InGaZnO4 in the amorphous phase, O atom (bonded to 1 Ga and 2 Zn; 3.93 Å from the defect) at interstitial H (charge -1; as H on metal; nearest metals Zn at 1.7 Å, Zn at 1.7 Å, Ga at 2.8 Å, Zn at 3.4 Å and Ga at 3.5 Å) by LAK on r2SCAN geometries (remark: such values missed their lab check; a learned potential made the glass; usually not the lowest form at this charge; includes a lasting rearrangement of the glass) => ¹⁷O quadrupolar coupling constant C_Q 4.08 MHz